Calculated properties

Formula  Space group  Theory  Result
Cr₃N₂  #12  r2SCAN meta-GGA  Cr-3d N(EF) per eV per Cr atom 0.58; N-2p N(EF) per eV per N atom 0.074
LiEuAs  #62  r2SCAN meta-GGA  Eu-5d N(EF) per eV per Eu atom 0.10; Eu-4f N(EF) per eV per Eu atom 0.26; As-4s N(EF) per eV per As atom 0.001; As-4p N(EF) per eV per As atom 0.029